Computed values

1. Mo(110)/MoN-terminated MoN(11−20) stack: r2SCAN+rVV10 ideal work of separation 4.55 J m-2, work of adhesion (limited to the metal's work of cohesion) 4.55 J m-2, Young contact angle θY 69.5 deg, interfacial distance 1.78 Å
2. PdTe₂(0001) [P-3m1]/BaAl₂O₄(0001) [P6₃22]: r2SCAN+rVV10 (remark: this method failed a lab check: work of separation) ideal work of separation 0.432 J m-2